Calculated properties

| Crystal | Space group | Functional | Remark | Magnetic moment per atom [μB/atom] |
|---|---|---|---|---|
| LiRuWO6 | Pbcn | HSE06+D3 | - | 0.0 |
| ZnTiN2 | P63mc | HSE06 | - | 0.0 |
| YTeBr | Pmmn | r²SCAN+D4 | - | 0.0 |
| La2Lu2Hf3O12 | P-1 | PBE | - | 0.0 |
| Pr2Fe3Co6Si9 | I4/mmm | r2SCAN | 4f moments left out; the magnetic order is undecided | 0.1 |
| PtC2O2Cl2 | Cmcm | r²SCAN+D4 | - | 0.0 |
| GaAlTe2 | P6_3mc | r²SCAN+D4 | - | 0.0 |
| CrTcSbO6 | P4_2nm | r²SCAN+U | - | 0.0 |
| SrCo2OsO6 | P-31c | r²SCAN+U | the magnetic order is undecided | 0.4 |
| Sr3MnTa2O9 | P-3m1 | r²SCAN+U+rVV10 | - | 0.0 |
| SrGdPt8B2 | P6/mmm | r2SCAN | - | 0.6 |
| Sr4Sn3VO12 | P21 | r²SCANh | - | 0.0 |